GGA-PBEsol gives PrMg5Pt3 in Amm2 a volumetric mass density of 7.94 g cm⁻³ and an electronic density of states at the Fermi level N(E_F) of 0.44 per eV per atom.

r²SCAN+rVV10 gives Zn2BeMoN4 in I-4 a formation energy of -0.57 eV per atom.

r²SCAN gives lutetium hafnate in P1 (spin polarisation off) a theoretical minimum direct energy gap of 4.78 eV.

GGA-PBE predicts that SrRh2Sb2 in P4/nmm (spin polarisation off) has a volumetric mass density of 7.89 g cm⁻³, an atomisation energy per atom of 4.38 eV per atom and an electronic density of states at the Fermi level N(E_F) of 0.76 per eV per atom.